Calculated properties

F-terminated m-HfO2(-111) (18.3 F nm⁻²), reaction Hf* + F* + Ga(NMe2)3(g) → Hf(NMe2)* + GaF(NMe2)2(g) at a top Hf atom (originally bonded to already come out onto the surface, 6.3 Å from its site, and has 6 F), in a rebuilt form of the surface, 1.31 nm² cell by rev-vdW-DF2//r2SCAN+rVV10 (remark: not checked against measurements; the surface has many rebuilt forms, and lower ones may exist; the surface is metastable, as it has a lower form) → reaction energy for uptake of the ligand 0.21 eV
a-ZrF4, reaction ZrCl3* + F* + SiCl4(g) → ZrCl4* + SiFCl3(g) at a top Zr atom (originally bonded to 6 F), 1.39 nm² cell by ωB97M-V//r2SCAN+rVV10 (remark: not checked against measurements; a state may be metastable; one site of one small amorphous model) → reaction energy for uptake of the ligand 0.17 eV
fluorine-passivated α-Al2O3(0001) with 15.3 fluorine atoms per nm², reaction Al* + F* + HCOOH(g) → Al(HCOO)* + HF(g) at a top Al atom (originally bonded to 3 O and 3 F), 1.37 nm² cell by HSE06-D3(BJ)//r2SCAN+rVV10 (remark: not checked against measurements) → reaction energy for uptake of the ligand 0.54 eV
a-AlOF, reaction Al(C2H5)* + F* + C2H6(g) → Al(C2H5)2* + HF(g) at a top Al atom (originally bonded to 4 F and 2 O), in a rebuilt form of the surface, 1.39 nm² cell by HSE06-D3(BJ)//r2SCAN+rVV10 (remark: not checked against measurements; a state may be metastable; one site of one small amorphous model) → reaction energy for uptake of the ligand 2.81 eV
bare bixbyite In2O3(111), reaction InCl3* + pyridine(g) → InCl3(py)* (py = pyridine) at a top In atom (originally bonded to 5 O), 1.78 nm² cell by ωB97M-V//r2SCAN+rVV10 (remark: not checked against measurements; a state may be metastable; the last uptake includes an O atom's return to its site) → reaction energy for uptake of the ligand -0.87 eV
(01-12) face of α-AlF3 after addition of one AlF3 formula unit, reaction AlH2* + F* + SiH4(g) → AlH3* + SiH3F(g) at the added Al atom (originally bonded to 5 F), 1.92 nm² cell by r2SCAN+rVV10 (remark: not checked against measurements; a state may be metastable) → reaction energy for uptake of the ligand 1.22 eV
NiCl2 surface with (10-14) orientation, reaction Ni* + Cl* + Hdmae(g) → Ni(dmae)* + HCl(g) (dmae = 2-dimethylaminoethoxide) at a top Ni atom (originally bonded to 5 Cl), 1.44 nm² cell by ωB97M-V//r2SCAN+rVV10 (remark: not checked against measurements) → reaction energy for uptake of the ligand -0.83 eV
β-ZrF4(100), reaction ZrH3* + F* + SiH4(g) → ZrH4* + SiH3F(g) at a top Zr atom (originally bonded to 6 F), 1.54 nm² cell by RPBE//r2SCAN+rVV10 (remark: not checked against measurements) → reaction energy for uptake of the ligand 1.06 eV
5-fold site on the ScF3(100) surface, reaction Sc(CH3)* + F* + CH4(g) → Sc(CH3)2* + HF(g) at a top Sc atom (originally bonded to 5 F), 1.62 nm² cell by ωB97M-V//r2SCAN+rVV10 (remark: not checked against measurements; a state may be metastable) → reaction energy for uptake of the ligand 3.39 eV
clean rutile SnO2(110) surface, reaction Sn(Me2amd)* + H(Me2amd)(g) → Sn(Me2amd)2* + H* (on O) (Me2amd = N,N'-dimethylacetamidinate) at a top Sn atom (originally bonded to 5 O), 1.29 nm² cell by r2SCAN+rVV10 (remark: not checked against measurements; a state may be metastable; sensitive to the slab's thickness) → reaction energy for uptake of the ligand -0.64 eV
F-terminated m-HfO2(-111) (18.3 F nm⁻²), reaction Hf(OCH3)* + F* + Si(CH3)3(OCH3)(g) → Hf(OCH3)2* + SiF(CH3)3(g) at a top Hf atom (originally bonded to already come out onto the surface, 6.3 Å from its site, and has 6 F), in a rebuilt form of the surface, 1.31 nm² cell by HSE06-D3(BJ)//r2SCAN+rVV10 (remark: not checked against measurements; includes a rearrangement of the surface; the surface has many rebuilt forms, and lower ones may exist; the surface is metastable, as it has a lower form) → reaction energy for uptake of the ligand -0.36 eV
bare TiO2 anatase (101), reaction Ti(acac)* + Hacac(g) → Ti(acac)2* + H* (on O) at a top Ti atom (originally bonded to 5 O), 1.55 nm² cell by rev-vdW-DF2//r2SCAN+rVV10 (remark: not checked against measurements; a state may be metastable) → reaction energy for uptake of the ligand -0.87 eV
pristine wurtzite ZnO(10-10), reaction ZnCl2(CH3CN)* + CH3CN(g) → ZnCl2(CH3CN)2* at a top Zn atom (originally bonded to 3 O), 1.34 nm² cell by rev-vdW-DF2//r2SCAN+rVV10 (remark: not checked against measurements; a state may be metastable) → reaction energy for uptake of the ligand -0.41 eV
ZnF2(110), reaction Zn(py)* + pyridine(g) → Zn(py)2* (py = pyridine) at a top Zn atom (originally bonded to 5 F), 1.65 nm² cell by rev-vdW-DF2//r2SCAN+rVV10 (remark: not checked against measurements; a state may be metastable) → reaction energy for uptake of the ligand -0.59 eV
MgCl2(10-14), reaction Mg* + Cl* + CF3COOH(g) → Mg(CF3COO)* + HCl(g) at a top Mg atom (originally bonded to 5 Cl), 1.56 nm² cell by HSE06-D3(BJ)//r2SCAN+rVV10 (remark: not checked against measurements) → reaction energy for uptake of the ligand -0.01 eV
YF3 surface with (010) orientation, reaction Y* + F* + HI(g) → YI* + HF(g) at a top Y atom (originally bonded to 8 F), 1.66 nm² cell by r2SCAN+rVV10 (remark: not checked against measurements) → reaction energy for uptake of the ligand 0.17 eV
GaN(0001), with three F for every four top Ga atoms, reaction Ga* + F* + CH4(g) → Ga(CH3)* + HF(g) at a top Ga atom (originally bonded to 3 N and 3 F), 1.40 nm² cell by r2SCAN+rVV10 (remark: not checked against measurements; the polar slab has an unscreened field) → reaction energy for uptake of the ligand 1.02 eV
α-cristobalite SiO2(101) with 4.9 F per nm², reaction Si* + F* + SiH4(g) → SiH* + SiH3F(g) at a top Si atom (originally bonded to 3 O and 1 F), 1.63 nm² cell by RPBE//r2SCAN+rVV10 (remark: not checked against measurements) → reaction energy for uptake of the ligand 0.19 eV
fluorinated β-phase Ga2O3(010) with 11.6 F per square nanometre, reaction Ga* + F* + CH3SH(g) → Ga(SCH3)* + HF(g) at a top Ga atom (originally bonded to 3 F and 2 O), 1.37 nm² cell by HSE06-D3(BJ)//r2SCAN+rVV10 (remark: not checked against measurements; the surface is metastable, as it has a lower form) → reaction energy for uptake of the ligand -1.10 eV
δ-ZnCl2 (100) slab, reaction Zn* + NMe3(g) → Zn(NMe3)* at a top Zn atom (originally bonded to 4 Cl), 1.82 nm² cell by RPBE//r2SCAN+rVV10 (remark: not checked against measurements) → reaction energy for uptake of the ligand 0.00 eV
a-HfF4, reaction Hf(CH3)* + F* + Al(CH3)3(g) → Hf(CH3)2* + AlF(CH3)2(g) at a top Hf atom (originally bonded to 6 F), 1.39 nm² cell by RPBE//r2SCAN+rVV10 (remark: not checked against measurements; one site of one small amorphous model) → reaction energy for uptake of the ligand 0.20 eV
bare α-Fe2O3(01-12), reaction Fe(acac)2* + Hacac(g) → Fe(acac)3* + H* (on O) at a top Fe atom (originally bonded to 5 O), 1.35 nm² cell by r2SCAN+rVV10 (remark: not checked against measurements; a state may be metastable; crowded by its periodic images) → reaction energy for uptake of the ligand -1.73 eV
AlN(0001), with three F for every four top Al atoms, reaction Al* + F* + HCl(g) → AlCl* + HF(g) at a top Al atom (originally bonded to 3 N and 3 F), 1.33 nm² cell by ωB97M-V//r2SCAN+rVV10 (remark: not checked against measurements; the polar slab has an unscreened field) → reaction energy for uptake of the ligand -0.07 eV
unpassivated MgO(100) surface, reaction MgCl2* + TMEDA(g) → MgCl2(TMEDA)* (TMEDA = tetramethylethylenediamine) at a top Mg atom (originally bonded to 5 O), 1.41 nm² cell by r2SCAN+rVV10 (remark: not checked against measurements; a state may be metastable) → reaction energy for uptake of the ligand -1.01 eV